compound; system; functional; result
second transition state for Sn–O bond breaking in SnO2 wet etching by aqueous HF with H3O⁺ (cluster model Sn(OH)F2-OSn(OH)3); "3 further explicit waters, etchant at 1 mol/L, its parts already together, a path on which the metal first binds the new group; at this point: Sn-O breaks"; B3LYP-D4/C-PCM; "Sn(central)–O(leaving) bond length 2.754 Å; modulus of the imaginary frequency ωi 76 cm-1"
first saddle point on the reaction path for Sn–O bond rupture by HCl in water-solvated Sn(OH)-OSnOH (cluster model for SnO); "3 further explicit waters, etchant at 1 mol/L, its parts already together, a path on which the metal first binds the new group; at this point: Sn-Cl forms, Sn-O breaks and H transfer"; B3LYP-D4/C-PCM; "Sn(central)–O(leaving) bond length 2.168 Å; modulus of the imaginary frequency ωi 699 cm-1; d(Sn–Cl) of the forming bond 3.218 Å; ∠(incoming group···central atom–leaving group) 68 degrees"
intermediate in the aqueous cleavage of the Sn-O bond of Sn(OH)3-OGa(OH)2(H2O) (a cluster model of an oxide of In, Ga, Zn or Sn, such as IGZO or ITO) by H3PO4; "3 further explicit waters, etchant at 1 mol/L, a path on which the metal first binds the new group; at this point: with the bond whole and a new group other than water on the metal"; B3LYP-D4/C-PCM; Sn(central)–O(leaving) bond length 2.134 Å
intermediate formed during F⁻-induced Sn–O scission of the SnO2 model cluster Sn(OH)3-OSn(OH)3 in water; "3 further explicit waters, etchant at 1 mol/L, a path on which the metal first binds the new group; at this point: with the bond whole and a new group other than water on the metal"; B3LYP-D4/C-PCM; "Sn(central)–O(leaving) bond length 2.120 Å; new bond–leaving group bond angle 84 degrees"